First-principles data

crystal, space group, system, functional, remark, vacuum work function [eV]
Ti₄Co₅Ag, P4/mmm, "(110) face, 8.4 Å thin film", HSE, -, 4.4
Zr₆Ga₂Al, P6̄2m, "(101̄0) face, 19.5 Å thin film", GGA-PBEsol, -, 3.8
Ca₂PtAu, P2₁/m, "(010) face, 8.8 Å thin film", r²SCAN, -, 3.0
NbRhNi, Amm2, "(100) face, 13.5 Å thin film", HSE, -, 4.4
La3Zn2Al, P4/mmm, "(110) surface, 13.0 Å film", GGA-PBEsol, -, 3.1
Ca₆Pd₅Ag, Cmmm, "(010) face, 7.4 Å thin film", r²SCAN, -, 3.0
Ir₂RhCo₃, P3m1, "(112̄0) face, 6.6 Å thin film", r²SCAN, -, 4.5
Mn3Pt, Pm-3m, "(311) surface, 5.4 Å film", r²SCAN, doubtful, 3.9
Sc₃As₂S, -, "(010) surface slab, roughly 8 angstroms thick", BEEF-vdW, -, 3.7
HfZrMoZn, F4̄3m, "(110) face, 7.0 Å thin film", v2-sregTM, -, 4.4
SrZn₂AlSi, I4mm, "(100) face, 4.2 Å thin film", SG4, -, 3.3
L12 Pu₃Ga, -, "(311) face, 6.7 Å thin film", r²SCAN, not the ground state, 2.8
TaTe₂, R3m, "freestanding sheet, N = 2 layers", rVV10, -, 5.1
HfTa₅Mo₄, P4/mmm, "(101) face, 12.6 Å thin film", HISS, -, 3.7
LaRhNiGa₂, P4/nmm, "(100) face, 8.5 Å thin film", r²SCAN, -, 3.8
YMn4Si2, Cmmm, "(110) surface, 14.7 Å film", r²SCAN-L, -, 4.9
Ti₂CoZn, P4/mmm, "(110) face, 8.5 Å thin film", SOGGA, -, 4.2
FePtCu, Imm2, "(010) face, 9.1 Å thin film", HSE, -, 4.4
SrCuSn₂, -, "(001) surface slab, roughly 9 angstroms thick", HSE12s, -, 4.0
TiV₂Ir, F4̄3m, "(110) face, 6.4 Å thin film", HSE, -, 4.6
ScZrRuIn, P4mm, "(110) surface, 6.8 Å film", HISS, doubtful, 4.2
Ag2PdO2, Immm, "(010) surface, 4.5 Å film", r²SCAN, -, 5.0
Sr₄RhPt, C2/c, "(001) face, 5.6 Å thin film", GGA-PBEsol, -, 2.4
SrPdNiSb₂, P4/nmm, "(100) face, 6.8 Å thin film", r²SCAN, -, 3.9
Mn₂Zn₅, -, "(001) surface slab, ~10 Å thick ({11-23} of the parent hexagonal lattice), outermost Mn replaced by Fe", HSE, doubtful, 3.9
Mg2Ru2Sn, -, "(100) film, about 10 Å thick (on the ordered crystal's own axes), with Cd for the outermost Mg", r²SCAN, "doubtful: the cells may be in different spin or electronic states, so their differences needn't come from the stated change", 4.1
TiMo₄S₈Se₂, -, "rhenium substitutional on molybdenum (Re_Mo) (site 2 of 4) in a sheet, 1/8 substitution", TASK, doubtful, 5.4
TiTaNbIr, F-43m, "(110) surface, 11.2 Å film", BLYP, -, 4.0
Mg₅Zn₄, I4/mmm, "(100) face, 4.4 Å thin film", HSE, -, 3.7
Zr₃Ga₃Al, -, "(100) surface slab, film thickness ~10 Å, plane indexed on the ordered lattice, Cd replacing the outermost Al atoms", HSE, -, 3.9
MgSc₃Ru₂, P4/mmm, "(110) face, 4.5 Å thin film", vdW-DF2, -, 3.3
Na2TaVSe4, P-6m2, "(11-20) surface, 6.9 Å film", GGA-PBEsol, -, 3.7